DFT results

compound  case  functional  remark  base-10 logarithm of the uptake rate on Cu(111) relative to SiOCH at 150 °C  base-10 logarithm of the uptake rate on Cu(111) relative to SiOCH at 250 °C
bare Cu(111) versus methylated amorphous SiO2 (a model of SiOCH), with 2.8 Si-CH3 and 1.4 OH per nm²  initial uptake of bis(cyclopentadienyl)cobalt after the inhibitor butanethiol (100 Pa; a layer with a one-molecule gap in each cell wherever it stays), precursor at 10 Pa  transition-state theory on rev-vdW-DF2//r2SCAN+rVV10 (no better than guessing on published processes)  this method missed its lab check on sticking probabilities; first steps on ideal surfaces, not a film's selectivity; one patch of a glass that a learned potential made; the slab may have a lower form; this approach missed its lab check on selectivity; uptake on Cu(111) is rough  -11.1  -10.1